Simulation summary

With DFT-PBEsol, we obtain for hcp Tl a near-Fermi-level density of states (DOS, window half-width ≈ 0.2 eV) of 0.424 states/eV per atom, an average band velocity magnitude at E$_{F}$ of 11.36 10⁵ m/s, an arithmetic mean of the Voigt and Reuss shear moduli of 6.11 GPa, a Young's modulus E in the Hill approximation of 17.33 GPa, a C$_{11}$ of 38.39 GPa and a C$_{12}$ of 33.56 GPa. In experiments on it, the shear modulus is 2.67 GPa, the Young's modulus is 7.9 GPa (293 K, low reliability), the C11 is 40.8 GPa (hexagonal, single crystal, 298 K, adiabatic) and the C12 is 36.6 GPa (hexagonal, single crystal, 298 K).

With DFT-r2SCAN, we obtain for NbO$_{2}$ in P4$_{2}$/mnm, no. 136 (in the unit cell of VO$_{2}$) a near-Fermi-level density of states (DOS, window half-width ≈ 0.2 eV) of 0.483 states/eV per atom.

Calculations on PbZnSeTe in R3m, no. 160 (in the unit cell of PbCdSeTe) with DFT-PBE (remark: doubtful) yield a near-Fermi-level density of states (DOS, window half-width ≈ 0.2 eV) of 0.038 states/eV per atom.

With r2SCAN+D3(BJ), we obtain for AuGaSeTe in R3m, no. 160 a near-Fermi-level density of states (DOS, window half-width ≈ 0.2 eV) of 0.612 states/eV per atom and an average band velocity magnitude at E$_{F}$ of 4.760 10⁵ m/s.

Calculations on AuAg$_{2}$Sn in Pmm2, no. 25 (+1.6% biaxial strain parallel to (010)) with DFT-PBEsol yield a near-Fermi-level density of states (DOS, window half-width ≈ 0.2 eV) of 0.298 states/eV per atom, a total energy per atom referenced to zero strain of 3.571 meV/atom and an average in-plane normal stress (+ tensile, − compressive) of 1.750 GPa.

Calculations on CaIrO3 in Cmcm (-0.8% biaxial strain in the (001) plane) with PW91 yield a near-Fermi-level density of states (DOS, window half-width ≈ 0.2 eV) of 0.619 states/eV per atom.

With revPBE, we obtain for Ti$_{4}$MoCAs$_{4}$ in P3m1, no. 156 a near-Fermi-level density of states (DOS, window half-width ≈ 0.2 eV) of 0.884 states/eV per atom, a spin polarisation in the vicinity of the Fermi level of -1.19 % and a largest atomic spin magnetic moment of 0.462 Bohr magnetons.

Calculations on VC in P$\bar{6}$m2, no. 187 with DFT-PBE yield a near-Fermi-level density of states (DOS, window half-width ≈ 0.2 eV) of 0.779 states/eV per atom, an average band velocity magnitude at E$_{F}$ of 2.687 10⁵ m/s, a spin polarisation in the vicinity of the Fermi level of -10.39 % and a largest atomic spin magnetic moment of 0.462 Bohr magnetons.